[HSE06 on r2SCAN geometries] a-InGaZnO4 model prepared by cooling at 3 K/ps, O atom (bonded to 3 In at 2.04 to 2.59 Å), no defects, quench #1 (remark: such values missed their lab check; a learned potential made the glass): ¹⁷O NMR quadrupolar coupling parameter C_Q = 5.56 MHz